Computed values

- a-InGaZnO (In:Ga:Zn = 3:1:2), Zn atom (bonded to 4 O; 3.39 Å from the defect) at an O vacancy (charge +2; the missing O was bonded to 1 In, 2 Ga and 1 Zn; nearest metals Zn at 2.2 Å, Ga at 2.3 Å, Ga at 2.4 Å, In at 2.5 Å and Zn at 3.4 Å): r2SCAN (remark: not checked against measurements; a learned potential made the glass; without the cell's charged background, about 0.2 eV higher per unit of positive charge; with the core hole its sign may differ) initial-state Zn 1s core-level binding energy shift relative to the Zn average in the defect-free film -0.03 eV, initial-state Zn 1s core-level shift (CLS) from the same atom's binding energy in the pristine structure 0.08 eV
- AlN, Os<sub>Al</sub>, charge +3, spin 1, about C3v symmetry, nucleus: Al with 4 N at 1.84 to 2.03 Å, 3.1 Å from the atom with the most spin, mean of 3 alike: PBEsol on HSE06 geometries (remark: the isotropic part lacks core polarization) ²⁷Al isotropic hyperfine coupling constant 10.8 MHz, b(²⁷Al) = (A<sub>∥</sub> − A<sub>iso</sub>)/2 1.82 MHz
- InP (space group #216), ordered alloy with Bi substituting for 1 of 8 P atoms, charge-neutral In<sub>8</sub>P<sub>7</sub>Bi cell with F-43m symmetry, sheared on the (111) plane in the [11-2] direction, remaining stresses relaxed to zero: RPBE true stress in shear at 21% strain 2.99 GPa, true stress in shear at 24.5% strain 3.16 GPa, true stress in shear at 26.2% strain 3.19 GPa, true stress in shear at 28% strain 3.19 GPa, true stress in shear at 31.5% strain 3.12 GPa, true stress in shear at 35% strain 3.06 GPa
- Fd-3m germanium host with zinc impurities at 3.12% occupancy of the Ge site (1.4×10²¹ cm⁻³), periodically repeated neutral dopants, lattice constants fixed at the undoped r2SCAN values: r2SCAN mean lattice strain Δa/a on cell relaxation -0.032 %, (Δa/a)/N<sub>dopant</sub> -0.23 Å³
- reactant complex of the gas-phase protolysis Ni(dmap)2 + CH3OH → Ni(CH3O)(dmap) + Hdmap, singlet; Hdmap: 1-dimethylamino-2-propanol, dmap: 1-dimethylamino-2-propoxide: r2SCAN-D4//ωB97X-D3(BJ) (remark: not checked against measurements) enthalpy change from the free reactants at 298 K -47.0 kJ/mol
- substitutional Al on Ta sites at the (10-11) twin boundary of WC-type TaN, most compressed Ta substitutional site, solute coverage 1/0.90 nm⁻²: r2SCAN (remark: not checked against measurements) segregation energy E<sub>seg</sub> (zero: solute substituting in bulk TaN, negative: bound) -0.07 eV
- gas-phase dissociation PdCl2(cod)⁻ (rearranged) → PdCl2⁻ + cod, cod: 1,5-cyclooctadiene: ωB97M-V//ωB97X-D3(BJ) (remark: not checked against measurements; far from the other functionals) ΔE<sub>diss</sub>(0 K) 0.55 eV
- BN (space group #216), C<sub>N</sub>-Be<sub>B</sub> complex, lowest-energy configuration for each charge state: HSE06 (remark: the pair may not be bound; not checked against measurements) triply degenerate eigenvalue of the elastic dipole tensor (q = -2, E<sub>F</sub> = E<sub>v</sub>, > 0 for dilatation of the crystal) 13.5 eV
- TiBr<sub>4</sub> on Al-precovered (17.1 nm⁻²), Al-terminated Al<sub>3</sub>Ti(110), supercell area of 1.4 nm²: r2SCAN+rVV10//rev-vdW-DF2 (remark: the same calculation in rev-vdW-DF2 missed its lab check on clean surfaces; may include the slab's own magnetism; the program warned about an electronic state; it binds differently on the clean surface) shift in adsorption energy vs. the clean surface (positive if weaker) 1.80 eV
- alpha-Al2O3 (space group R-3c), Pt on Al's site, charge -1, spin 1, about C3 symmetry, nucleus: Al with 6 O at 1.84 to 2.01 Å, 2.81 Å from the atom with the most spin, mean of 3 alike: DD-PBE0 on HSE06 geometries quadrupole coupling constant C<sub>Q</sub>(²⁷Al) -1.89 MHz, ∫(ρ↑ − ρ↓) dV over the atom's Voronoi cell -0.003 electrons
- clean (0001) surface of hexagonal La<sub>2</sub>O<sub>3</sub>, Cl atom (bonded to 2 La of the surface; accepting an H bond from O) of reacted HCl (split into Cl (on La) and H (on O)), adsorption density 0.83 nm⁻²: PBEsol ΔSCF on r2SCAN+rVV10 geometries (remark: its lab check passed, but had no case like this; other products may be lower; a little less sure, as it converged slowly) Cl 2p3/2 core-level binding energy (CLBE, from the surface's pre-adsorption vacuum level, aligned to one measured peak) 202.57 eV
- amorphous indium zinc oxide with an atomic In:Zn ratio of 1:2, O atom (neighbours Zn at 1.95 Å (which has 4 O), In at 2.09 Å (6 O), Zn at 2.18 Å (5 O), In at 2.19 Å (5 O)), defect-free, melt-quenched sample 4: LAK ΔSCF on r2SCAN geometries (remark: not checked against measurements; a learned potential made the glass) O 1s BE shift vs. mean O BE of the defect-free film -0.46 eV
- bare ruthenium (0001) substrate, band of the symmetric C-H stretch of CH3 bonded to three Ru (one mode per cell) at the reacting site after the step SiMe3* → SiMe2* + Me* (earlier: SiMe3(NMe2) dissociates at its bond to NMe2), 1.0 nm² surface cell: rev-vdW-DF2 (remark: not checked against measurements; the product may have lower forms) infrared intensity I<sub>⊥</sub> (per cell, field perpendicular to the surface plane) 0.2 km/mol
- oxidative addition Pt(CH<sub>3</sub>)<sub>2</sub>(CO)<sub>2</sub>(g) + H<sub>2</sub>O(g) → PtH(CH<sub>3</sub>)<sub>2</sub>(OH)(CO)<sub>2</sub>(g): transition-state theory with Eckart tunneling on PW6B95-D3(BJ)//ωB97X-D3(BJ) (remark: the same calculation in ωB97M-V missed its lab check on rates; may be far slower at low pressure) log10 of the high-pressure-limit rate constant (cm³ molecule⁻¹ s⁻¹) at 100 °C -54.3, log10 of the high-pressure-limit rate constant (cm³ molecule⁻¹ s⁻¹) at 200 °C -45.7, log10 of the high-pressure-limit rate constant (cm³ molecule⁻¹ s⁻¹) at 300 °C -40.1, log10 of the high-pressure-limit rate constant (cm³ molecule⁻¹ s⁻¹) at 400 °C -36.1
- rutile TiO2 (space group P42/mnm), Os on Ti's site, charge +1, spin 3/2, about D2h symmetry, nucleus: Os with 6 O at 1.94 to 1.96 Å, part of the defect and with the most spin: DD-PBE0 on HSE06 geometries (remark: transition-metal guests' couplings missed their lab check; the orbital term is left out, and may be large; the isotropic part lacks core polarization) axial part b of the ¹⁸⁹Os hyperfine interaction (A∥ = a<sub>iso</sub> + 2b) -2.01 MHz
- hydrogen interstitial (H_i) in amorphous In-Sc oxide with In:Sc = 5:1, H bound to a pair of In atoms at distances of 1.80 and 2.11 Å, q = -1, no O closer to H than the one at 2.45 Å: r2SCAN (remark: a learned potential made the glass; this method's wavenumbers just missed their lab check) harmonic ν<sub>max</sub> of H 1494 cm^-1, q<sub>Bader</sub>(H) -0.40 e
- hydroxylated (111)-oriented MgO slab with 13.1 bridged OH groups per nm², O atom (bonded to Mo; accepting an H bond from O; one of 2 alike) of intact adsorbed MoO2Cl2, adsorption density 1.09 nm⁻²: r2SCAN ΔSCF on r2SCAN+rVV10 geometries (remark: not checked against measurements; a bond of the surface opens; less sure, as electrons probably drifted into a level that the hole pulls down) O 1s BE shift (reference: O attached to Mo in MoO<sub>2</sub>Cl<sub>2</sub> vapor) -4.10 eV, final-state contribution to the O 1s core-level shift relative to O bonded to Mo in gas-phase MoO<sub>2</sub>Cl<sub>2</sub> -1.30 eV
- threefold-coordinated Ga atom with one dangling bond and three As neighbours, near the interface between Al<sub>2</sub>O<sub>3</sub> and In<sub>0.5</sub>Ga<sub>0.5</sub>As(110), 1.2 Å into the In0.5Ga0.5As from interface 1, the upper (110) face of In0.5Ga0.5As against Al2O3, total charge +1, reaction: Ga-H + H in a bond of the channel → bare Ga + H2: HISS (remark: one path at one site in one model; the bonds that change differ from those named; not checked against measurements) E<sub>TS</sub> − E<sub>FS</sub> 1.36 eV
- one adsorbed V atom on an W(100) substrate: PBEsol (remark: the same calculation in r2SCAN+rVV10 missed its lab check on metal adatoms) ΔE<sub>ads</sub> from the free atom (negative = exothermic) -6.197 eV
- wurtzite GaN co-doped with Zn (16.7% of cation sites) and Ge (16.7% of cation sites), zero stress, one Ga<sub>32</sub>Zn<sub>8</sub>Ge<sub>8</sub>N<sub>48</sub> SQS supercell, coherent switching path through the planar layered-hexagonal structure: r2SCAN+rVV10 (remark: this method missed its lab check; real films switch at far lower fields) forward-switching intrinsic E<sub>c</sub>, from the steepest gradient of the energy–polarization path 40.7 MV/cm, intrinsic coercive field from the maximum slope of the switching path, backward 40.5 MV/cm
- Nb5 cluster adsorbed on the clean (-111) surface of monoclinic HfO<sub>2</sub>, unreacted with the surface: PBEsol (remark: the same calculation in r2SCAN+rVV10 missed its lab check) relative energy of the upright or heaped isomer with respect to the flat-lying isomer -0.58 eV
- gas-phase dissociative ionization e⁻ + P(OEt)3 → P(OEt)2⁺ + OEt + 2 e⁻: CCSD(T)//ωB97X-D3(BJ) (remark: not checked against measurements; a structure keeps a stray imaginary mode) reaction threshold energy from thermochemistry at 0 K 10.24 eV
- CdSe (space group #186), Cu substituting for Cd at the I2 intrinsic stacking fault on (0001), in the q = -1 charge state: HSE06 on r2SCAN geometries (VASP) (remark: not checked against measurements; uncertain by about 0.01 eV from the potential step across the fault) dopant segregation energy at the site closest to the fault plane, taken from the side of the polar fault with the lower dopant energy, negative values meaning segregation is favored 0.007 eV, dopant segregation energy at the most favorable site near the fault, taken from the side of the polar fault with the lower dopant energy, negative values meaning segregation is favored 0.003 eV
- reaction Ir(hfac)(CO)2(g) + 9/7 (CH3)3CNH2(g) → Ir(s) + 24/7 C2H2(g) + 9/7 HCN(g) + 4 CO(g) + 1/2 H2(g) + 6 HF(g), hfac: hexafluoroacetylacetonate: CCSD(T) with measured sublimation enthalpies ΔH_298K for the reaction 9.52 eV